{"compound": "amorphous Al2O3 with 7.2 OH per nm²", "system": "reaction O-H* + SiCl4 → O-SiCl3* + HCl, 1.11 nm² cell, gas at 10 Pa", "method": "transition-state theory on optB88-vdW//r2SCAN+rVV10", "remark": "r2SCAN+rVV10 missed its lab check on sticking probabilities; a higher saddle may lie on the way; one patch of a glass that a learned potential made; other bonds change too; the slab has a lower form", "log10 of the back-reaction rate constant in s⁻¹ at 250 °C": 2.6, "log10 of the reactive uptake coefficient at 250 °C": 0.0}
{"compound": "Si(001)-2x1 with a chemisorbed H layer", "system": "band of the Si-H stretch of SiH2 bonded to two Si (the lower in wavenumber of 2 such; one mode per cell) at the reacting site before the step H* + H* → H2(g) (with both atoms from the first of two neighbouring top atoms that aren't dimerised (SiH-H and GeH-H); each site atom also has an outer H), supercell cross-section 2.4 nm²", "method": "DFT-PBEsol", "remark": "not checked against measurements; rough, from few k-points", "per-cell infrared absorption intensity summed over x and y in the surface plane [km/mol]": 110}
{"compound": "gaseous Y(OtBu)3", "method": "PBE0-D3(BJ)", "Y-O bond distance, center to ligand [angstrom]": 2.025, "intrinsic atomic orbital partial charge on the central yttrium [e]": 1.40, "net Bader charge on the Y center [e]": 2.24}
{"compound": "c-indium oxide", "system": "complex formed by an O vacancy and the H interstitial, spin-polarized, total moment 1 μB at charge state +2 and 0 μB at charge state +1, not the lowest-energy structure but a metastable one at charge state +2", "method": "HISS", "remark": "one charge is never the lowest (negative U); the pair isn't bound at some charges; one vibration describes it poorly; the host also self-traps holes; from an extrapolated curve; such barriers missed their lab check, and real ones can be far lower", "Marcus activation energy for hole capture by the defect in charge state +1 [eV]": 0.00}
{"compound": "ZnInGaO4 (indium gallium zinc oxide)", "space_group": "R3m", "system": "As-on-In substitution, ordered host, 1×10²⁰ defects per cm³ in charge state 0", "method": "HSE06 (partly with r2SCAN force constants) + T-matrix and Boltzmann transport", "remark": "the same calculation in r2SCAN missed its lab check; the real, disordered material conducts heat much less well", "mean phonon-defect scattering rate τ⁻¹ at 0.5 THz from the mass perturbation VM alone [ns⁻¹]": 0.0017, "mean phonon-defect scattering rate τ⁻¹ at 1 THz from the mass perturbation VM alone [ns⁻¹]": 0.027, "mean phonon-defect scattering rate τ⁻¹ at 1.5 THz from the mass perturbation VM alone [ns⁻¹]": 0.14, "mean phonon-defect scattering rate τ⁻¹ at 2 THz from the mass perturbation VM alone [ns⁻¹]": 0.40, "mean phonon-defect scattering rate τ⁻¹ at 3 THz from the mass perturbation VM alone [ns⁻¹]": 11, "mean phonon-defect scattering rate τ⁻¹ at 4 THz from the mass perturbation VM alone [ns⁻¹]": 8.2}
{"compound": "alpha-quartz silica", "system": "P interstitial, lowest-energy structure on the migration pathway", "method": "DFT-PBEsol", "remark": "a rival form or path lies close; not checked against measurements", "Ω_rel for q = -1 with EF at the valence-band maximum [Å³]": 42.1, "relaxation volume ΔV_rel of the -1 charge state, Fermi energy at the conduction band edge [Å³]": 29.6}
{"compound": "a free-standing (001) film of 6 cation layers cut from polar orthorhombic (Pca21) ZrO2", "system": "polar axis c, with 3 H2O taken up on each face and 1 × (H⁺ taken off on the positive face and H⁺ added on the negative face) per 27 Å² cell", "method": "HSE06 on r2SCAN+rVV10 geometries", "remark": "not checked against measurements; some molecules are loosely bound and turn easily; sensitive to the arrangement of H; the k-mesh can miss a band edge", "ionisation potential at the positive polar surface [eV]": 7.14, "ionization potential (IP) of the negative polar face [eV]": 6.13, "χ (P⁺ surface) [eV]": 1.64, "EA (negative polar face) [eV]": 0.63, "calculated band gap (counting any surface states) [eV]": 5.5}
{"compound": "charge-compensated Gd/Sc co-doped polar orthorhombic Hf0.5Zr0.5O2 (Pca2_1) with Gd on 6.25% and Sc on 6.25% of cation sites and vacancies on 3.12% of O sites", "system": "unstressed, disorder represented by a single Hf14Zr14Gd2Sc2O62 quasirandom cell", "method": "DFT-HSE06", "remark": "the polar phase is strongly distorted", "mean static relative permittivity at constant strain": 25.7, "εa at fixed strain (static, long axis)": 20.6, "static dielectric constant along b at fixed strain": 26.0, "εcc(0) at fixed strain, c being the polar axis": 30.6}
{"compound": "EtOH adsorbed on diamond(100)-(2×1), with one H on each dimer atom", "system": "associative (non-dissociative) adsorption at 0.99 nm⁻²", "method": "HSE06-D3//r2SCAN+rVV10", "remark": "not checked against measurements", "energy of adsorption, negative when adsorption is favorable [eV]": -0.26}
{"compound": "initially bare wurtzite ZnO(10-10), after adsorbing 6.0 HF per nm²", "system": "reaction HF(g) → HF(surface, split or whole), 1.34 nm² cell", "method": "HSE06//r2SCAN+rVV10", "remark": "not checked against measurements; a rebuilt layer, which a real surface needn't reach", "mean reaction energy between zero coverage and this coverage [eV]": -1.39, "ΔEr averaged over the coverage interval starting at 4.5 nm⁻² and ending at this coverage [eV]": -1.13}
{"compound": "the aqueous half-reaction [MoOCl2(H2O)3] + e⁻ ⇌ [MoCl2(OH)2(H2O)2]⁻", "method": "ωB97M-V/SMD//B3LYP-D4 with 12 explicit outer waters", "remark": "the method's mean absolute error on like measurements is 0.19 V", "E°_red (vs. SHE) [V]": -0.33}
{"compound": "bare Ru(0001) following bromine adsorption, 4.0 × 10¹⁴ cm⁻² Br added", "system": "reaction Br(g) → Br(surface), 0.76 nm^2 surface supercell", "method": "r2SCAN+rVV10", "remark": "this method missed its lab check", "mean reaction energy between zero coverage and this coverage [eV]": -3.94}